Simulation summary

With rVV10, we obtain for HBiSe2O6 (#36) a calculated widest gap in the density of states around EF of 3.416 eV and a calculated highest occupied to lowest unoccupied eigenvalue gap of 3.416 eV.
With r²SCAN, we obtain for PdPtGe (#119) a lattice parameter a of 3.997 Å and a length of lattice vector c of 6.194 Å.